At the r2SCAN level, Cl trapped at a vacancy of Al in Ti2AlC (space group P63/mmc) (remark: not checked against measurements) shows a base-10 logarithm of the number of vacancies per host atom needed to bind half of the chlorine atoms at 100 °C of -50.9, a base-10 logarithm of the number of vacancies per host atom needed to bind half of the chlorine atoms at 400 °C of -28.9 and a base-10 logarithm of the number of vacancies per host atom needed to bind half of the chlorine atoms at 800 °C of -18.7.